First-principles data

formula; symmetry; method; result
Bi2RhTi8; C2/m; DFT (r2SCAN); maximum spin moment within an atomic sphere 0.74 Bohr magnetons
RbMnInI4; P21/m; r2SCAN+U+rVV10; maximum spin moment within an atomic sphere 4.48 Bohr magnetons
GdLi3P2; P-3m1; DFT (r2SCAN); maximum spin moment within an atomic sphere 7.01 Bohr magnetons
CoYB2; Pnma; DFT (r2SCAN); maximum spin moment within an atomic sphere 0.72 Bohr magnetons
Mn2RaP2; I4/mmm; DFT (r2SCAN); maximum spin moment within an atomic sphere 3.75 Bohr magnetons
ZrVSn; P4/nmm; DFT (r2SCAN); maximum spin moment within an atomic sphere 1.71 Bohr magnetons
CrSrBaO4; P21/m; r2SCAN+U; maximum spin moment within an atomic sphere 1.47 Bohr magnetons
ZrMnZnS4; Imma; DFT (r2SCAN); "maximum spin moment within an atomic sphere 4.27 Bohr magnetons; energy difference E_non-AM − EAM between the most stable non-altermagnetic and altermagnetic orders -10 meV per magnetic atom"